DFT results

r2SCAN ΔSCF gives a Zn atom (with a share of the trapped electrons; neighbours O at 1.95, 1.95 and 2.04 Å; nearest metal Zn at 2.51 Å; 1.44 Å from the defect) at an O vacancy (charge 0; the missing O was bonded to 1 In, 1 Ga and 2 Zn; nearest metals Zn at 1.4 Å, Zn at 1.7 Å, In at 2.3 Å, Ga at 2.7 Å and Ga at 3.1 Å) in amorphous InGaZnO4 (cooled at 3 K/ps) (remark: not checked against measurements; a learned potential made the glass; includes a lasting rearrangement of the glass) a core-electron binding energy shift ΔCEBE of Zn 2p from the Zn mean in the defect-free film of -0.24 eV.